When Pd$_{4}$Ni$_{4}$Pt [I4/mmm] is calculated with HSE, the average volume per atom is 13.7 Å^3/atom.